Calculated properties

Pd$_{3}$Y$_{2}$Zn in P4/mmm, -2% biaxial strain in the (001) plane
functional: r²SCAN
volume: 18.7 Å³/atom

chalcopyrite-type zinc tin antimonide, -1.5% uniaxial strain along [100]
functional: BEEF-vdW
energy relative to the unstrained cell: 0.862 meV/atom
uniaxial stress, positive in tension: -0.540 GPa

CrLaSi in P4/nmm
functional: MACE-MPA-0 (machine-learned potential)
shear modulus (Hill average): 16.41 GPa
Young's modulus (Hill average): 44.76 GPa
elastic constant C11: 81.00 GPa
elastic constant C12: 27.51 GPa
elastic constant C13: 48.59 GPa
elastic constant C33: 90.15 GPa

CrPt in Pmma, -3% biaxial strain in the (001) plane
functional: WC
net moment: 0.00 μB/atom